First-principles data

r²SCAN+rVV10 gives Ti2VSiP5 (P4/nmm) a mass per unit volume of 4.64 g/cm³, a formation energy with respect to competing phases of 209 meV per atom, a cohesive energy of the solid of 4.80 eV atom⁻¹ and a D(EF) of 0.39 per eV per atom.
r2SCAN meta-GGA predicts that CaCoGe (P4/nmm) has a mass per unit volume of 4.98 g/cm³, a formation energy with respect to competing phases of 73 meV per atom, a cohesive energy of the solid of 3.99 eV atom⁻¹ and a D(EF) of 0.42 per eV per atom.
r2SCAN meta-GGA gives Ti2TaN2 (I4/mmm) a mass per unit volume of 8.86 g/cm³, a formation energy with respect to competing phases of 59 meV per atom, a cohesive energy of the solid of 6.89 eV atom⁻¹ and a D(EF) of 0.70 per eV per atom.
r²SCAN+rVV10 predicts that BiRh3S6 (P63/m) has a mass per unit volume of 6.43 g/cm³, a formation energy with respect to competing phases of 213 meV per atom and a cohesive energy of the solid of 4.23 eV atom⁻¹.
r2SCAN meta-GGA gives orthorhombic MoMn4OsZn2C (Pmmm, #47) a mass per unit volume of 9.15 g/cm³, a cohesive energy of the solid of 4.14 eV atom⁻¹ and a D(EF) of 0.377 per eV per atom.
r2SCAN meta-GGA gives tetragonal CdZnGe2As4 (I-4, #82) a mass per unit volume of 5.41 g/cm³, a formation energy with respect to competing phases of 10 meV per atom and a cohesive energy of the solid of 2.90 eV atom⁻¹.
r²SCAN+U predicts that monoclinic Ni2ScNbO6 (P21/c, #14) has a mass per unit volume of 5.27 g/cm³ and a formation energy with respect to competing phases of 41 meV per atom.
r²SCAN+rVV10 gives IrP2O5 (P1) a mass per unit volume of 5.69 g/cm³, a formation energy with respect to competing phases of 211 meV per atom and a cohesive energy of the solid of 5.30 eV atom⁻¹.
r2SCAN meta-GGA gives monoclinic dialuminum trisulfide (Al2S3) (Cc, #9) a mass per unit volume of 2.28 g/cm³, a formation energy with respect to competing phases of -67 meV per atom and a cohesive energy of the solid of 4.45 eV atom⁻¹. Measurements on Al2S3 (P61) find a cohesive energy of 4.59 eV per atom (heats of formation). Measurements on Al2S3 (wurtzite, P63mc) find a density of 2.55 g/cm³.
r2SCAN meta-GGA gives orthorhombic CoNi5Al2 (Amm2, #38) a mass per unit volume of 7.62 g/cm³, a formation energy with respect to competing phases of 55 meV per atom, a cohesive energy of the solid of 4.75 eV atom⁻¹ and a D(EF) of 0.58 per eV per atom.
r²SCAN+U predicts that Co3AuO6 (P21/c) has a mass per unit volume of 7.65 g/cm³ and a formation energy with respect to competing phases of 164 meV per atom.
r2SCAN meta-GGA predicts that cubic Ba2MgIrO6 (Fm-3m, #225) has a mass per unit volume of 7.40 g/cm³, a formation energy with respect to competing phases of -64 meV per atom and a cohesive energy of the solid of 5.29 eV atom⁻¹.
vdW-DF3-opt2 predicts that MgAl2SbAsSe4 (R3m) has a mass per unit volume of 4.27 g/cm³ and a formation energy with respect to competing phases of 41 meV per atom.
r2SCAN meta-GGA gives BaIn2RuO6 (P63/mmc) a mass per unit volume of 6.12 g/cm³, a formation energy with respect to competing phases of 351 meV per atom and a cohesive energy of the solid of 4.62 eV atom⁻¹.
r²SCAN+U+rVV10 gives MnFeO2(OH) (Pmmn) a mass per unit volume of 4.05 g/cm³ and a formation energy with respect to competing phases of 135 meV per atom.
r2SCAN meta-GGA gives tetragonal SrZn2MoN4 (P4/nmm, #129) a mass per unit volume of 5.57 g/cm³, a formation energy with respect to competing phases of 191 meV per atom, a cohesive energy of the solid of 4.11 eV atom⁻¹ and a D(EF) of 0.16 per eV per atom.
r2SCAN meta-GGA predicts that cubic Mn8B (Fm-3m, #225) has a mass per unit volume of 6.43 g/cm³, a formation energy with respect to competing phases of 116 meV per atom, a cohesive energy of the solid of 3.55 eV atom⁻¹ and a D(EF) of 0.55 per eV per atom.
r²SCAN+rVV10 gives ZnBe4Te5 (P21) a mass per unit volume of 5.24 g/cm³, a formation energy with respect to competing phases of 11 meV per atom and a cohesive energy of the solid of 3.44 eV atom⁻¹.
r2SCAN meta-GGA predicts that trigonal triberyllium diphosphide (Be3P2) (P-3m1, #164) has a mass per unit volume of 2.21 g/cm³ and a cohesive energy of the solid of 3.89 eV atom⁻¹. Experiment gives Be3P2 (cubic, Ia-3) a density of 2.24 g/cm³ (298 K).
r²SCAN+U gives triclinic Cu9Mg8Fe3Sb4O27 (P1, #1) a mass per unit volume of 5.18 g/cm³ and a formation energy with respect to competing phases of 31 meV per atom.
r2SCAN meta-GGA predicts that NiCu6Sn (P21/m) has a mass per unit volume of 9.16 g/cm³, a formation energy with respect to competing phases of 46 meV per atom, a cohesive energy of the solid of 3.92 eV atom⁻¹ and a D(EF) of 0.32 per eV per atom.
r2SCAN meta-GGA predicts that trigonal LaVMn2 (P-3m1, #164) has a mass per unit volume of 5.81 g/cm³, a formation energy with respect to competing phases of 46 meV per atom, a cohesive energy of the solid of 3.84 eV atom⁻¹ and a D(EF) of 0.60 per eV per atom.
r2SCAN meta-GGA predicts that monoclinic Nb8C (C2/m, #12) has a mass per unit volume of 8.33 g/cm³, a formation energy with respect to competing phases of 21 meV per atom, a cohesive energy of the solid of 6.74 eV atom⁻¹ and a D(EF) of 1.04 per eV per atom.
r²SCAN+U+rVV10 predicts that orthorhombic Sn2VO6 (Amm2, #38) has a mass per unit volume of 6.24 g/cm³ and a formation energy with respect to competing phases of 37 meV per atom.